First-principles data

Crystal & Space group & Case & Functional & Remark & Formation energy [eV] \\
\hline
triclinic MgCu$_3$Zn$_9$ & P$\bar{1}$ & neutral copper vacancy (next to 2 Cu and 8 Zn), 26-atom supercell, elemental reference states & r2SCAN & - & 0.6 \\
trigonal Ni$_2$AuSn$_2$ & P3m1 & neutral nickel-on-gold antisite, 30-atom supercell, elemental reference states & HSE06 & doubtful: it includes the strain energy of another functional's geometry & 0.1 \\